DFT results

crystal & space group & case & functional & remark & result \\
\hline
the aqueous cleavage of the Ga-N bond of GaF2(H2O)-NHGa(OH)2(H2O) (a cluster model of GaN) by HF with H3O⁺ & - & 3 further explicit waters, etchant at 1 mol/L, its parts already together, a path on which the metal first binds the new group & ωB97M-V/SMD//B3LYP-D4 & this method missed its lab check; includes the metal's uptake of water; the metal may hold too few waters; forms with a further bridge, which can be much lower, were left out & electronic energy of the pre-reaction complex with respect to the separated reactants -138.1 kJ/mol; E$_{elec}$ rel. to isolated reactants (TS1, Ga-F formation/H transfer) -121.7 kJ/mol; ΔE$_{el}$ of the intermediate vs. separated reactants (scissile bond intact, new non-aqua ligand on the metal) -155.2 kJ/mol; electronic energy ΔE$_{el}$ of the second TS (H transfer with rupture of the Ga–N bond) referenced to the infinitely separated reactants -85.4 kJ/mol; electronic energy of the product complex relative to the isolated reactants -178.2 kJ/mol \\
Pca2_1 Hf$_{0.5}$Zr$_{0.5}$O$_2$(001) ferroelectric capacitor with RuAl(110) top and bottom electrodes in short circuit & - & 8 cation planes thick, ordered alloy, CsCl-type RuAl strained to fit the film, abrupt single-domain model, polarization counted from cubic fluorite, with 1 O added for each outermost cation at its top interface, polarized toward the top interface & RPBE on r2SCAN+rVV10 geometries & not checked against measurements; includes any change in the interface's reconstruction & uncorrected ΔE$_{ox}$ (stoichiometric → oxidised interface, vs. O$_2$ at 0 K) -3.06 eV per O added \\
V_Ge near the SiO$_2$/Si$_{0.5}$Ge$_{0.5}$(001) interface with Si$_{0.5}$Ge$_{0.5}$ coherently strained to Si & - & 2.0 angstroms inside the Si$_{0.5}$Ge$_{0.5}$ from interface 2, at a site with 1 Ge and 3 Si bonds & DFT-r2SCAN & one site in one model; shallow levels aren't counted; the defect moves or rebonds away from this site; includes a wider rearrangement of the stack & stable charge state q for E$_F$ anywhere in the Si$_{0.5}$Ge$_{0.5}$ band gap 0.00 e \\
a-Hf$_2$Si$_2$O$_5$N$_2$ & - & reaction Si-N + HCl → Si-Cl + H-N of one molecule with one Si-N bond, at one 1.75 Å bond picked for a low transition state, with the attacked Si bonded to 2 O and 2 N, and the leaving N to 3 Si at angles of 110° and 120° to the bond, in the product & r2SCAN+rVV10 & a learned potential made the glass; other bonds change too; the attacked bond doesn't fully break & net Bader charge of the silicon atom under attack 3.08 e; QTAIM charge of the leaving N atom -2.00 e; Bader effective charge of the Cl atom originating from the molecule -0.70 e; QTAIM charge of the transferred H atom 0.48 e \\
Σ3 (112)[1$\bar{1}$0] symmetric tilt grain boundary in L1₂ Al$_3$Sc with Mn at the Sc site & - & areal solute density 0.61 atoms/nm² & LDA + Landauer transport & the same calculation in r2SCAN missed its lab check on pure metals' clean boundaries; what a magnetic solute adds depends strongly on the functional; may not be converged & segregation-induced change in GB specific resistance 0.12 fΩ m²; specific resistance (resistance × area) 1.86 fΩ m²; mean electron reflection probability 51.1 %; ballistic Landauer conductance per unit area 0.2751 ×10¹⁵ S/m² \\
clean monoclinic HfO$_2$(001) substrate after H$_2$O$_2$ adsorption & - & coverage 0.95 per nm², reacted: split into O2H (on Hf) and H (on O), 1 O-H bond opened & rev-vdW-DF2//r2SCAN+rVV10 & the surface is metastable, as it has a lower form; other products may be lower & energy of reactive adsorption from the gas phase, negative for exothermic adsorption -2.89 eV \\
amorphous In-Ga oxide (In:Ga = 1:2) & - & O atom (bonded to 2 In and 2 Ga at 1.87 to 2.36 Å), defect-free, quenched sample 6 & LAK on r2SCAN geometries & such values missed their lab check; a learned potential made the glass & electric quadrupole coupling constant C_Q of the O-17 nucleus -2.51 MHz \\
added Ti atom in a-HfAl$_2$O$_5$ & - & for q = +3, averaged over cells with only the lowest-energy site of each counted & DFT-r2SCAN & a learned potential made the glass & Q$_B$(Ti) 1.99 e; total magnetic moment 1 μ_B \\
amorphous Ga-Zn oxide (Ga:Zn = 1:5) & - & O vacancy holding one H (charge 0; as H on metal; the missing O was bonded to 1 Ga and 2 Zn; nearest metals Ga at 1.8 Å, Zn at 1.9 Å, Zn at 1.9 Å, Zn at 3.2 Å and Zn at 3.3 Å) & HSE06 on r2SCAN geometries & not checked against measurements; a learned potential made the glass; it may ionize in a larger cell; this form is never the stable one in HSE06 & overall ESR hyperfine broadening from In, Ga and H nuclei (standard deviation σ) 142.8 mT; RMS field spread σ$_B$ of the whole In, Ga and H EPR hyperfine pattern about its center of gravity (largest single-nucleus contribution excluded) 2.8 mT; fractional spin participation ratio in a supercell of approximately 150 atoms 0.026 \\
bare Ag(111) & - & C atom (in C2H5; bonded to 3 H and C) of the adsorbed product of the step ZnEt2 → ZnEt* + Et*, coverage 0.87 per nm² & r2SCAN ΔSCF on r2SCAN+rVV10 geometries & not checked against measurements; the product may have lower forms & C 1s core-level shift vs. C bonded to 3 H and C in gaseous DEZ (adsorbate-free surface work function added) -1.80 eV; initial-state part of the C 1s shift (relative to C bonded to 3 H and C in gaseous ZnEt2, after adding the adsorbate-free surface's work function) 0.48 eV; final-state (screening) part of the C 1s shift (relative to C bonded to 3 H and C in gaseous ZnEt2, after adding the adsorbate-free surface's work function) -2.28 eV \\
4H-SiC & - & fluorine at an interstitial site paired with substitutional magnesium on the silicon site, 4H polytype, charge +1, spin 1, on the quasi-cubic site of Si, about Cs symmetry, nucleus: Si with 4 C at 1.85 to 1.89 Å, 1.85 Å from the atom with the most spin, mean of 2 alike, the lower in isotropic coupling's size of 2 such & DD-PBE0 on HSE06 geometries & the isotropic part lacks core polarization & isotropic hyperfine interaction with the ²⁹Si nucleus 12.2 MHz; anisotropic ²⁹Si hyperfine constant b (A∥ = a + 2b) -0.12 MHz \\
HfZrO4 & Pc & C on O's site next to W on Hf's site, polar orthorhombic phase, Hf and Zr in alternate (001) planes, charge +1, spin 1/2, on the O site with 2 Hf and 1 Zr at a mean 2.11 Å, about C1 symmetry, nucleus: Zr with 6 O at 2.03 to 2.26 Å and 1 C at 2.36 Å, 2.36 Å from the atom with the most spin & r2SCAN on HSE06 geometries & not checked against measurements; this charge is never the stable one & quadrupole interaction constant eQV_zz/h for zirconium-91 -28.0 MHz \\